Computed values

InMe3 adsorbed on bare monoclinic ZrO2(-111), coverage 0.75 per nm², intact by RPA@PBEsol//r2SCAN+rVV10 (remark: not checked against measurements) -> adsorbate binding energy E_b (more negative = stronger binding) -1.24 eV
amorphous form of InGaZnO4, O atom (bonded to 1 In, 1 Ga and 1 Zn; 2.42 Å from the defect) at interstitial H (charge +1; as a hydroxyl; nearest metals Ga at 2.4 Å, Zn at 2.5 Å, Zn at 2.7 Å, Zn at 2.8 Å and Ga at 3.0 Å) by LAK on r2SCAN geometries (remark: such values missed their lab check; a learned potential made the glass) -> ¹⁷O QCC (C_Q) 4.99 MHz
bare Ru(0001), reaction HfCpCl3 → Hf(C5H5)Cl2* + Cl* (HfCpCl3 = trichloro(cyclopentadienyl)hafnium), 1.01 nm² cell by optB88-vdW//r2SCAN+rVV10 (remark: r2SCAN+rVV10 missed its lab check on barriers; the adsorbed molecule has a nearly broken bond) -> activation energy from the adsorbed state 0.58 eV
clean Si0.5Ge0.5(001)-2×1, band of the symmetric Ge-H stretch of GeH3 bonded to Si (one mode per cell) at the reacting site after the step GeH4(g) → GeH3* + H* (at the two atoms of one dimer (bare Si and bare Si)), 2.5 nm² cell by r2SCAN+rVV10 (remark: not checked against measurements; this method's intensities are noisy on Si and Ge, and weak ones by twofold or more; the product may have lower forms) -> infrared band strength per cell for out-of-plane polarisation 15 km/mol
a-In-Ga-O (cation ratio In:Ga = 1:5), In atom (neighbours O at 2.10, 2.11, 2.17, 2.18, 2.23 and 2.64 Å; nearest metal In at 3.24 Å; 3.74 Å from the defect) at an O vacancy holding one H (charge 0; as H on metal; the missing O was bonded to 1 In and 2 Ga; nearest metals Ga at 1.8 Å, Ga at 2.0 Å, In at 2.1 Å, Ga at 3.6 Å and Ga at 3.6 Å) by LAK on r2SCAN geometries (remark: a learned potential made the glass; it may ionize in a larger cell; this form is never the stable one in HSE06) -> s-orbital spin population in the atom's PAW sphere 0.004 electrons, p component of the local spin magnetization in the PAW sphere 0.002 electrons, d-projected spin population within the atomic PAW sphere 0.000 electrons
α-cristobalite SiO2(101) with an F coverage of 4.9 nm⁻², reaction Si* + F* + Al(CH3)3(g) → Si(CH3)* + AlF(CH3)2(g) at a top Si atom (originally bonded to 3 O and 1 F), surface area of 1.63 nm² per cell by r2SCAN+rVV10 (remark: not checked against measurements) -> ΔE_rxn for the ligand-uptake step -0.74 eV
electron-impact ion-pair formation from gas-phase Zn(SH)2 yielding Zn(SH)⁺ and SH⁻ by PBE0-D3(BJ)//ωB97X-D3(BJ) (remark: not checked against measurements) -> minimum energy thermochemically required for the reaction at 0 K 9.52 eV
reactant complex of the gas-phase insertion Si(CH3)3(N(CH3)2) + SiCl2 → CH3N(CH3)Si(CH3)2SiCl2CH3, S = 0 by PW6B95-D3(BJ)//ωB97X-D3(BJ) (remark: not checked against measurements) -> ΔH(298 K) relative to separated reactants -100.5 kJ/mol
Ti(HI)(NH)* → Ti(NH)* + HI* on N/Ti-terminated TiN(100) by r2SCAN+rVV10//rev-vdW-DF2 (remark: the same calculation in rev-vdW-DF2 missed its lab check; the top lies below the separated reactants or products) -> E_TS − E_IS, with the adsorbed reactant as initial state 0.48 eV
pseudomorphic Mo on Re(0001), 2 monolayers by r2SCAN+rVV10 -> work function (WF) 5.04 eV, min. distance, first deposited layer to substrate rhenium atoms 2.78 Å, first-layer Bader charge per atom 0.22 e, magnitude of the Hirshfeld spin population N↑ − N↓ per atom in the top layer 0.00 μ_B, d-band center (ε_d) of the topmost layer relative to E_F -0.02 eV
the gas-phase dissociation Cu(OH)(dmap) → Cu(OH) + dmap, dmap: 1-dimethylamino-2-propoxo by PBE0-D3(BJ)//ωB97X-D3(BJ) (remark: not checked against measurements) -> D_0 3.23 eV
(100) surface of silicon, initially bare with p(2×2) buckled dimers, after addition of 10.2 chlorine atoms per square nanometer, one impact of a neutral 25 eV Ar atom, incident along the normal, on a line that passes 1.95 Å from Cl 1.1 Å below the top and 1.75 Å from Si 4.3 Å below the top, slab at 0 K by RPBE on r2SCAN geometries (remark: not checked against measurements; a longer run might end differently; one trajectory, not a mean) -> post-impact energy of the relaxed slab and all species leaving it, kinetic energy excluded, with respect to the original slab and the isolated projectile 0.98 eV
a shorted capacitor of wurtzite Al0.67Sc0.33N (0001) between N-ended VN(111) electrodes, 8 cation planes thick, ordered alloy with zigzag chains of the rarer cation, rock-salt VN strained to fit the film, abrupt single-domain model by PBEsol on r2SCAN+rVV10 geometries (remark: not checked against measurements; an electrode reconstructed; sensitive to spin) -> out-of-plane electric field E_z inside the film (negative if antiparallel to P) -0.2 MV/cm
sigma-5 (310)[001] symmetric tilt grain boundary in fcc Rh with Mn impurity, A = 0.91 nm² per solute by RPBE (remark: only its sign in r2SCAN was checked against measurements) -> Rice-Wang change in cleavage work per impurity atom (negative when embrittling), impurity left in place on cleavage -0.01 eV
Pt cluster with 3 atoms on Cu(100), lowest-energy isomer identified, without surface reaction by PBEsol (remark: the same calculation in r2SCAN+rVV10 missed its lab check) -> average adatom–adatom binding energy per atom of the cluster, isolated-adatom reference (positive = attractive) 0.35 eV, adatom detachment energy (one atom, final state an isolated adatom) 0.76 eV, formation energy per atom relative to the bulk metal 0.47 eV
Al5 Mo1 (No. 167), off-center Cl on Al's site, Wyckoff position 18e (Al) by RPBE + defect scattering theory (remark: not checked against measurements) -> direction-averaged residual resistivity per atomic percent in the dilute limit 23.5 μΩ cm per at.%